formula, space group, system, theory, remark, result
GeO8Zr3, P-43m, -, DFT-PBEsol, doubtful, mh* (harmonic average over directions) 2.721 m_e
Ca2Zn2AsS2Cl, Imm2, -, DFT-PBEsol, -, volume per atom 21.6 A^3/atom
LaPdSi, P-6m2, -1.2% [1-100] uniaxial strain, DFT-HSE06, -, computed band gap 0.00 eV
CaClNSr, R-3m, -, MGGAC, doubtful, mh* (harmonic average over directions) 2.870 m_e
Al2FeIr2PdTi2, P-4m2, "(001) biaxial strain, ε∥ = +2%, ε⊥ = 0", DFT-PBEsol, -, lowest zone-center optical phonon frequency (negative if imaginary) 88.59 1/cm
AgBa2P, R-3m, -, PET-OMAD-S (machine-learned potential), -, bulk modulus B0 23 GPa
Ag4CaP2, Cmmm, at 10 gigapascals, SOGGA, -, volume per atom 16.1 A^3/atom
Ir7Cd, Fm-3m, -, SOGGA, -, heat of formation 0.15 eV atom⁻¹